Simulation summary

monoclinic HfO2 (P21/c), Lu atom occupying a Hf lattice site complexed with a W atom occupying a Hf lattice site (LuHf–WHf), charge 0, spin 1/2, about C1 symmetry, nucleus: Hf with 7 O at 2.04 to 2.32 Å, 3.41 Å from the atom with the most spin by PBEsol on HSE06 geometries => net spin on the atom (in its Voronoi cell) 0.013 electrons
amorphous Ga-Zn-O with Ga:Zn = 1:2, O atom (bonded to 2 Ga and 1 Zn; 3.54 Å from the defect) at interstitial H (charge -1; as a hydroxyl; nearest metals Zn at 2.4 Å, Zn at 2.6 Å, Zn at 2.6 Å, Zn at 2.6 Å and Zn at 2.7 Å) by DFT-r2SCAN (remark: not checked against measurements; a learned potential made the glass; metals trap two of the electrons, and in HSE06 such forms are almost never as stable as charge +1; includes a lasting rearrangement of the glass; without the cell's charged background, about 0.2 eV higher per unit of positive charge; with the core hole its sign may differ) => initial-state O 1s binding-energy shift (relative to its element's mean in the defect-free film) 0.10 eV, initial-state O 1s binding-energy shift (relative to the same atom without the defect) 0.25 eV
zinc-blende GaAs (F-43m), antisite Ga on the As sublattice complexed with a S atom occupying an As lattice site (GaAs–SAs), in its lowest form at each charge by DFT-r2SCAN (remark: the spin is unsure) => transition level above valence band (+1/0) 0.07 eV, pressure coefficient of the transition level's height above the valence band (+1/0) -5 meV/GPa, pressure coefficient of the transition level's depth below the conduction band (+1/0) 116 meV/GPa
aqueous-phase scission of the silicon–nitrogen bond in SiF3-N(CH3)2 (a molecular model for SiCN) by the F⁻ ion, 3 further explicit waters, etchant at 1 mol/L, associative path by ωB97M-V/SMD//B3LYP-D4 (remark: this method missed its lab check) => Gibbs energy of the reactant complex relative to the separated reactants (25 °C) 39.7 kJ/mol, Gibbs energy of the first intermediate relative to the separated reactants (adduct, 25 °C) -12.2 kJ/mol, Gibbs energy of the second intermediate relative to the separated reactants (adduct, 25 °C) 12.2 kJ/mol, Gibbs energy of the third intermediate relative to the separated reactants (adduct, 25 °C) -79.6 kJ/mol, Gibbs energy of the fourth transition state relative to the separated reactants (Si-N breaks, 25 °C) -43.0 kJ/mol, Gibbs energy of the product complex relative to the separated reactants (25 °C) -83.3 kJ/mol
parallel bilayer of GaSe-type AlSe sliding from AbbA BccB to AbbA CaaC stacking, sites lettered from the bottom, anions in capitals by r2SCAN+rVV10 (remark: this method missed its lab check) => width of a shear domain wall (Frenkel-Kontorova model) 4.74 nm
Ru (P63/mmc), Y migration by the vacancy mechanism, on Ru's site, paired with a vacancy of Ru by optB86b-vdW on r2SCAN geometries (remark: the same calculation in r2SCAN missed its lab check on differences between solutes) => activation energy of diffusion with equilibrium vacancies 4.34 eV, activation energy of diffusion at a fixed vacancy concentration 1.40 eV
the reaction BH2OC(CH3)(CHC(CH3)(O))* → BHOC(CH3)(CHC(CH3)(O))* + H* on Ir(211) by rev-vdW-DF2 (remark: this method missed its lab check; a bond is so stretched that an adsorbate may be little more than its pieces; a lower, chelated state may have been missed; the path may not begin at the reactant's pose; no saddle, as the path falls straight to the products) => energy of the proposed path's top above the adsorbed reactant 0.12 eV
gas-phase EI fragmentation pathway Cr(CO)5(N2) + e⁻ → [Cr(CO)5]⁺ + N2 + 2e⁻ by B2GP-PLYP-D3(BJ)//ωB97X-D3(BJ) (remark: this method's mean absolute error is over its lab check's limit; a ground state's spin is unsure) => thermochemical threshold energy at 0 K 9.97 eV
interstitial O near the interface of Al2O3 on cation-terminated In0.5Ga0.5As(001), 0.7 Å into the In0.5Ga0.5As from interface 2, the lower cation-terminated (001) face of In0.5Ga0.5As against Al2O3, bonded to 1 As + 1 In at charge +2, bonded to 1 Al + 1 Ga + 1 In at charge -2 by DFT-r2SCAN (remark: one site in one model; one charge is only metastable; includes a wider rearrangement of the stack; the defect moves or rebonds away from this site; not converged with the cell's size; a charge may be bound only by the small cell; its depth differs with its charge; the same calculation in HSE06 missed its lab check) => transition level above valence band of In0.5Ga0.5As (-1/-2) -0.15 eV
GaN(0001) with 0.75 ML OH and 0.25 ML H2O together capping every top Ga atom, Si atom (in C3H9Si; bonded to 3 C, and to O of the surface) of reacted SiMe3Cl (split into C3H10OSi (with OH from the slab, with no bond to the surface) and Cl (on Ga)), coverage 0.95 per nm² by r2SCAN ΔSCF on r2SCAN+rVV10 geometries (remark: not checked against measurements; the slab has an unscreened polarization field; the surface is metastable, as it has a lower form; other products may be lower) => core-level Si 2p3/2 binding-energy shift (relative to Si bonded to 3 C and Cl in gaseous SiMe3Cl) -1.12 eV, initial-state part of the Si 2p3/2 shift (relative to Si bonded to 3 C and Cl in gaseous SiMe3Cl) -0.33 eV, final-state (screening) part of the Si 2p3/2 shift (relative to Si bonded to 3 C and Cl in gaseous SiMe3Cl) -0.79 eV
F-43m phase of ZnTe with Al-for-Zn substitution at 6.25% of the Zn positions (doping level 1.1×10²¹ cm⁻³), periodic array of neutral dopants, at the undoped r2SCAN+rVV10 lattice, no spin-orbit coupling by DFT-r2SCAN (remark: the same calculation in HSE06 missed its lab check) => computed change in the band gap on doping (between the host-like band edges) -0.010 eV
V_O defect in the interface region of a-La2O3 on a-HfO2, 5.4 Å into the amorphous HfO2 from interface 1, at a site bonded to 3 Hf, Fermi level at the VBM of amorphous La2O3, against O2 molecules by DFT-r2SCAN (remark: one site in one model; not checked against measurements) => formation energy (charge 0) 6.24 eV, formation energy (charge -2) 13.12 eV
α-Al2O3, Ca atom occupying an Al lattice site complexed with H in an interstitial position (Ca_Al–H_i), charge -1, spin 1/2, about C1 symmetry, nucleus: O with 4 Al at 1.86 to 1.98 Å and 1 H at 2.06 Å, 2.06 Å from the atom with the most spin, the higher in isotropic coupling's size of 2 such by PBEsol on HSE06 geometries (remark: this charge is never the stable one) => isotropic ¹⁷O hyperfine coupling a -35.1 MHz, axial ¹⁷O hyperfine coupling b (A∥ = a + 2b) -8.76 MHz, quadrupole coupling eQVzz/h of ¹⁷O 2.08 MHz, net spin on the atom (in its Voronoi cell) 0.051 electrons
amorphous In-Zn-O with In:Zn = 1:1, O atom (bonded to 3 In and 1 Zn at 2.00 to 2.31 Å), defect-free, quenched sample 6 by LAK on r2SCAN geometries (remark: such values missed their lab check; a learned potential made the glass; the sign means little, as η is near 1) => quadrupole coupling C_Q of ¹⁷O 2.78 MHz
cleavage of the Ta–O bond by H3PO4 in water for the TaO(OH)2-OTaO(OH)2 cluster model of Ta2O5, 4 further explicit waters, etchant at 1 mol/L, a path on which the metal first binds the new group by LC-ωPBE-D3(BJ)/SMD//B3LYP-D4 (remark: this method missed its lab check; the metal has fewer neighbors than in many solids, so may react far more easily than its film; the metal may hold too few waters; ωB97M-V's barriers on metals are below measured ones; forms with a further bridge, which can be much lower, were left out) => Gibbs energy barrier at 25 °C (largest rise from the reactants or any minimum reached first) 63.2 kJ/mol, log10 of the Eyring rate per bond in s⁻¹ (25 °C, 1 mol/L of etchant) 1.7
amorphous In-Ga-O with In:Ga = 1:2, 108 O atoms, defect-free, quenched sample 5 by r2SCAN with semicore states (remark: such values missed their lab check; a learned potential made the glass) => mean size of the quadrupole coupling C_Q of ¹⁷O (over all) 4.41 MHz, mean size of the quadrupole coupling C_Q of ¹⁷O (over the 82 bonded to 3 metals) 4.92 MHz, mean size of the quadrupole coupling C_Q of ¹⁷O (over the 25 bonded to 4 metals) 2.66 MHz